Computed values

GeC in P2/m, sheet, 3 layers / HSE06+D3(BJ) / computed min. direct gap 1.282 eV
rocksalt LiI, (110)-oriented surface, 4.2 Å thick layer / GW (G₀W₀@r2SCAN) (remark: doubtful) / computed min. direct gap 7.047 eV; vs measured: bulk LiI (rock salt, Fm-3m): band gap 6.1 eV (mostly low-temperature values)
Ca<sub>2</sub>Pb in Pnma, No. 62, (100)-oriented surface, 18.4 Å thick layer / HSEsol / computed min. direct gap 0.718 eV; vs measured: bulk Ca2Pb (PbCl2 type, Pnma): band gap 0.46 eV
MgCdHg3S5 in R3m, (11-20) surface, 6.2 Å film / r²SCAN / computed min. direct gap 1.682 eV
ordered Sn<sub>0.25</sub>Ge<sub>0.75</sub> in Pmm2, No. 25, (110)-oriented surface, 10.6-Å-thick slab passivated with hydrogen / HSE12s / computed min. direct gap 1.488 eV
ordered InP<sub>0.5</sub>As<sub>0.5</sub> in Cm, No. 8 / HSE06 / computed min. direct gap 0.822 eV
CsNa<sub>2</sub>F<sub>3</sub> in Immm, No. 71, (010)-oriented surface, 4.6 Å thick layer / HSE06 / computed min. direct gap 6.971 eV
K<sub>2</sub>SCl<sub>4</sub>Br<sub>2</sub> in I4/m, No. 87 / MS1 / computed min. direct gap 2.410 eV
ordered Cd<sub>0.5</sub>Zn<sub>0.5</sub>Te in Pmc2<sub>1</sub>, No. 26, (010)-oriented surface, 7.7 Å thick layer / PBEsol / computed min. direct gap 1.626 eV
LaBiO<sub>2</sub>Te in I4mm, No. 107 / WC / computed min. direct gap 1.094 eV
RbKNaSb in F-43m, (110) surface, 5.8 Å film / HISS / computed min. direct gap 0.610 eV
Tl<sub>2</sub>CdGeS<sub>4</sub> in I-42m, No. 121, (001)-oriented surface, 9.7 Å thick layer / HSE06 / computed min. direct gap 0.472 eV